{"formula": "insertion channel of the gas-phase SiHCl + AlH(CH3)2 reaction leading to Al(SiH2Cl)(CH3)2", "xc": "ωB97X-D3(BJ)", "product Al-H distance for the bond that was broken [Å]": 3.35, "BO_Mayer(Al–H) of the broken bond in the product": 0.00, "length of the newly formed Al–Si bond in the product [Å]": 2.45, "Al-Si Mayer BO (bond formed, product)": 0.86, "length of the newly formed Si–H bond in the product [Å]": 1.49, "Si-H Mayer BO (bond formed, product)": 0.94}
{"formula": "exchange reaction AlH2Cl(g) + BH3(g) → AlH3(g) + BH2Cl(g)", "xc": "ωB97X-D3(BJ)", "Al-H bond length in the first product (bond formed by the reaction) [Å]": 1.59, "Mayer bond index for the Al-H bond formed in the first product": 0.95, "q_Al (Hirshfeld, product 1) [e]": 0.49}